formula  space group  case  theory  remark  workfunction [eV]
AuPd8  I4/mmm  (100) slab, 16.5 Å thick film  r2SCAN meta-GGA  -  4.78
CrV  -  film with its surfaces parallel to the (010) planes, thickness ≈ 10 Å, indexed as {110} in the underlying cubic cell, W substituted for the outermost Cr  vdW-DF3-opt2  -  5.27
PtRu6Nb5  Immm  (001) slab, 19.0 Å thick film  r2SCAN meta-GGA  -  4.57
Ga2Ca8Si  C2/m  (110) slab, 9.9 Å thick film  WC  -  2.77
TaZr3Se8  -  V_Se^× (site 3 of 4) in a sheet, supercell size: 36 atoms  DFT (PBEsol)  doubtful  5.09
BaRh2In5  Immm  (010) surface, 7.8 Å film  HSE06 hybrid DFT  -  3.55
Ni2LaMgP2  P-3m1  (11-20) slab, 5.9 Å thick film  HSE06 hybrid DFT  -  3.66
FeYGe  I4/mmm  (100) slab, 6.0 Å thick film  HSE06 hybrid DFT  doubtful  3.64
MgY2Sc  -  (110) film, about 7 Å thick, with Ag for the outermost Mg  mBEEF  -  2.90
ordered Mg0.5Zn0.5Hf2  P4/mmm  (101) slab, 12.2 Å thick film  r2SCAN meta-GGA  -  3.34
GaInYLa  F-43m  (110) slab, 7.9 Å thick film  rMS-RPBEl  -  3.32
La4InTe3  I4/mmm  (100) surface, 12.8 Å film  BLYP  -  2.50